Q: What does HSE06 on r2SCAN+rVV10 geometries give for B-substituted wurtzite GaN (8.33% cation-site substitution) ((0001) film, +2% biaxial strain, one Ga44B4N48 SQS) (remark: this method missed its lab check)?
A: The calculated band-gap energy (counting any defect levels) is 3.2 eV.

Q: What does HSE06 on r2SCAN+rVV10 geometries give for O-deficient, Sr-doped monoclinic Hf0.5Zr0.5O2 (P21/c), 6.25% of cation sites holding Sr and 3.12% of O sites empty for charge neutrality (stress-free, Hf15Zr15Sr2O62 SQS supercell, one configuration) (remark: not checked against measurements)?
A: The calculated band-gap energy (counting any defect levels) is 5.3 eV.

Task: estimate the DD-PBE0 on r2SCAN+rVV10 geometries result for anatase TiO2 with 2 Gd for Ti and 1 O vacancy in 8 formula units (lowest arrangement found, stress-free, space group P1) (remark: not checked against measurements; the anatase cell is probably only metastable; the anatase cell is partly reconstructed; 4f levels left out).
Answer: calculated band-gap energy 4.6 eV

Q: What does HSE06 on r2SCAN+rVV10 geometries give for Si-substituted Pca2₁ HfO2, 6.25% of cation sites ((001) film, +1% biaxial strain, one Hf30Si2O64 SQS) (remark: not checked against measurements; the polar phase is strongly distorted)?
A: The calculated band-gap energy (counting any defect levels) is 6.1 eV.

Task: estimate the DD-PBE0 on r2SCAN+rVV10 geometries result for the perovskite polymorph of BaSnO3 (biaxially strained (001) film, ε = +1%, space group P4/mmm) (remark: not checked against measurements).
Answer: calculated band-gap energy 2.7 eV

Q: What does LDA give for tetragonal (P42/nmc) HfO2 with Y on 12.5% of the cation sites and compensating vacancies on 3.12% of the O sites, with the dopants filling adjacent cation planes in turn, normal to the polar phase's c axis (stress-free, Hf28Y4O62 cell) (remark: not checked against measurements; the tetragonal cell is distorted, and is tetragonal only on average)?
A: The calculated band-gap energy (counting any defect levels) is 4.3 eV.

Q: What does LDA give for layered hexagonal (held flat) Al0.67Sc0.33N with Be on 6.25% of the cation sites and compensating vacancies on 2.08% of the N sites (stress-free, one quasi-random Al29Sc16Be3N47 cell) (remark: the same calculation in HSE06 missed its lab check)?
A: The calculated band-gap energy (counting any defect levels) is 0.8 eV.

Task: estimate the LDA result for polar orthorhombic (Pca21) Hf0.5Zr0.5O2 with Sc on 6.25% of the cation sites and compensating vacancies on 1.56% of the O sites ((111) film at -1% biaxial strain, one quasi-random Hf15Zr15Sc2O63 cell) (remark: not checked against measurements).
Answer: calculated band-gap energy (counting any defect levels) 3.4 eV

Q: What does r2SCAN+rVV10 give for monolayer WS2 on bilayer MoS2 with the bottom-to-top stacking sequence AbA CaC AcA (site order bottom to top, uppercase = anion, coherently strained layers) (remark: not checked against measurements)?
A: The calculated band-gap energy is 1.2 eV.

Q: What does HSE06 on r2SCAN+rVV10 geometries give for Gd-doped polar orthorhombic Hf0.5Zr0.5O2 (Pca2₁) with Gd on 6.25% of cation sites and charge-compensating vacancies on 1.56% of O sites (-3% biaxially strained (111) film, disorder represented by a single Hf15Zr15Gd2O63 SQS, concerted polarization flip via Pbcm as the oxygens pass between cations from one side of their plane to the other) (remark: 4f levels left out)?
A: The calculated band-gap energy (at the transition state) is 4.9 eV.

Q: What does HSE06 on r2SCAN+rVV10 geometries give for the perovskite polymorph of LaLuO3 (biaxially strained (001) film, ε = -2%, space group P21/m) (remark: not checked against measurements; 4f levels left out)?
A: The calculated band-gap energy is 6.5 eV.

Q: What does LDA give for rs-Al0.75Sc0.25N with 8.33 cation% In (stress-free, Al32Sc12In4N48 SQS supercell, one configuration) (remark: the same calculation in HSE06 missed its lab check)?
A: The calculated band-gap energy (counting any defect levels) is 1.8 eV.

Q: What does DD-PBE0 on r2SCAN+rVV10 geometries give for CaGeO3 perovskite (Pnma)?
A: The calculated band-gap energy is 4.5 eV.

Q: What does HSE06 on r2SCAN+rVV10 geometries give for anatase TiO2 ((001) film clamped to the lattice of CaRuO3, space group I41/amd) (remark: not checked against measurements)?
A: The calculated band-gap energy is 3.6 eV.

Q: What does HSE06 on r2SCAN+rVV10 geometries give for polar orthorhombic (Pca21) HfO2 with Ca on 3.12% of the cation sites and compensating vacancies on 1.56% of the O sites ((111) film at +3% biaxial strain, one quasi-random Hf31CaO63 cell, lowest unconstrained path found for polarization reversal in 32 formula units)?
A: The calculated band-gap energy (at the transition state) is 5.7 eV.

Q: What does HSE06 on r2SCAN+rVV10 geometries give for rock salt Al0.75Sc0.25N with La on 2.08% of the cation sites (stress-free, one quasi-random Al35Sc12LaN48 cell) (remark: this method missed its lab check)?
A: The calculated band-gap energy (counting any defect levels) is 2.6 eV.

Q: What does HSE06 on r2SCAN+rVV10 geometries give for 4H-CdHfO3 (fully relaxed, space group P1) (remark: not checked against measurements; the 4H hexagonal cell's phonons weren't tested)?
A: The calculated band-gap energy is 3.8 eV.

Task: estimate the HSE06 on r2SCAN+rVV10 geometries result for charge-compensated Ca-doped tetragonal Hf0.5Zr0.5O2 (P42/nmc) with Ca on 3.12% of cation sites and vacancies on 1.56% of O sites (epitaxial constraint: polar phase (111), biaxial strain 0%, orientation of lowest energy for this phase, 1 SQS, Zr16Hf15CaO63) (remark: not checked against measurements).
Answer: calculated band-gap energy (counting any defect levels) 5.6 eV

Task: estimate the LDA result for antipolar orthorhombic (Pbca) Hf0.5Zr0.5O2 with Si on 9.38% of the cation sites (stress-free, one quasi-random Zr15Hf14Si3O64 cell) (remark: not checked against measurements).
Answer: calculated band-gap energy (counting any defect levels) 3.5 eV

Task: estimate the LDA result for charge-compensated Sr-doped tetragonal ZrO2 (P42/nmc) with Sr on 3.12% of cation sites and vacancies on 1.56% of O sites (epitaxial constraint: polar phase (111), biaxial strain 0%, orientation of lowest energy for this phase, 1 SQS, Zr31SrO63) (remark: not checked against measurements).
Answer: calculated band-gap energy (counting any defect levels) 3.8 eV

Q: What does r2SCAN+rVV10 give for O-deficient, Er-doped monoclinic HfO2 (P21/c), 6.25% of cation sites holding Er and 1.56% of O sites empty for charge neutrality (epitaxial constraint: polar phase (001), biaxial strain -2%, orientation of lowest energy for this phase, 1 SQS, Hf30Er2O63) (remark: not checked against measurements; 4f levels left out)?
A: The calculated band-gap energy (counting any defect levels) is 4.2 eV.

Task: estimate the r2SCAN+rVV10 result for an anatase TiO2 supercell of 8 formula units with 2 Ga and 2 Ta substituting for Ti (lowest-energy arrangement identified, zero stress, space group C2/m) (remark: not checked against measurements).
Answer: calculated band-gap energy 2.8 eV

Task: estimate the PBEsol result for tetragonal (P42/nmc) Hf0.5Zr0.5O2 doped with 6.25 at.% Si (cation basis) (epitaxial constraint: polar phase (111), biaxial strain 0%, orientation of lowest energy for this phase, 1 SQS, Hf15Zr15Si2O64) (remark: not checked against measurements; the tetragonal cell is distorted, and is tetragonal only on average).
Answer: calculated band-gap energy (counting any defect levels) 4.0 eV

Task: estimate the HSE06 on r2SCAN+rVV10 geometries result for rs-AlN with 4.17 cation% La (stress-free, Al46La2N48 SQS supercell, one configuration) (remark: this method missed its lab check).
Answer: calculated band-gap energy (counting any defect levels) 5.2 eV

Q: What does PBEsol give for wurtzite AlN with In on 8.33% of the cation sites, with the dopants filling adjacent basal planes in turn (stress-free, Al44In4N48 cell) (remark: the same calculation in HSE06 missed its lab check)?
A: The calculated band-gap energy (counting any defect levels) is 3.1 eV.

Q: What does HSE06 on r2SCAN+rVV10 geometries give for Lu-substituted wurtzite AlN (4.17% cation-site substitution) (no applied stress, one quasirandom Al46Lu2N48 supercell, single-domain homogeneous reversal by way of the h-BN-type structure)?
A: The calculated band-gap energy (at the transition state) is 4.4 eV.

Q: What does LDA give for B-substituted wurtzite Al0.75Sc0.25N (8.33% cation-site substitution) ((0001) film, +2% biaxial strain, one Al32Sc12B4N48 SQS) (remark: the same calculation in HSE06 missed its lab check)?
A: The calculated band-gap energy (counting any defect levels) is 1.9 eV.

Q: What does HSE06 on r2SCAN+rVV10 geometries give for Ga/Ta co-substituted Pca2₁ Hf0.5Zr0.5O2 (Ga on 6.25% of cation sites, Ta on 6.25% of cation sites) (σ = 0, Hf14Zr14Ga2Ta2O64 SQS (one configuration), homogeneous P reversal through P4_2/nmc)?
A: The calculated band-gap energy (at the transition state) is 5.4 eV.

Task: estimate the DD-PBE0 on r2SCAN+rVV10 geometries result for a SrTiO3/LaScO3 superlattice (perovskite structure, (110) orientation) (space group P21, fully relaxed cell, 1/1 cation-plane repeat) (remark: not checked against measurements).
Answer: calculated band-gap energy 4.8 eV

Q: What does HSE06 on r2SCAN+rVV10 geometries give for tetragonal (P42/nmc) ZrO2 with Ba on 3.12% of the cation sites and compensating vacancies on 1.56% of the O sites (clamped to the polar phase's (001) plane at +1% biaxial strain, in its own lowest orientation, one quasi-random Zr31BaO63 cell) (remark: not checked against measurements; the tetragonal cell is distorted, and is tetragonal only on average)?
A: The calculated band-gap energy (counting any defect levels) is 5.6 eV.

Task: estimate the r2SCAN result for cation-deficient wurtzite ZnO with 2.08% of cation sites vacant to compensate In on 4.17% of cation sites (stress-free, Zn45In2O48 SQS supercell, one configuration) (remark: the same calculation in HSE06 missed its lab check).
Answer: calculated band-gap energy (counting any defect levels) 0.9 eV

Task: estimate the HSE06 on r2SCAN+rVV10 geometries result for B-doped layered hexagonal Al0.75Sc0.25N (2.08% of cation sites, layers held flat) (stress-free, Al35Sc12BN48 SQS supercell, one configuration) (remark: this method missed its lab check).
Answer: calculated band-gap energy (counting any defect levels) 3.0 eV